DFT results

r2SCAN predicts that an O vacancy with 2 N in place of 2 O beside it near the interface of orthorhombic HfO2(100) on amorphous SiO2 (0.7 Å into the orthorhombic HfO2 from interface 1) (remark: one site in one model; involves a charge at which two N have bonded as N2 or its anion; the defect moves or rebonds away from this site; includes a wider rearrangement of the stack; its depth differs with its charge; the same calculation in HSE06 missed its lab check) has a trap level E<sub>t</sub>(+6/+4) referenced to E<sub>V</sub> of orthorhombic HfO<sub>2</sub> of 0.70 eV.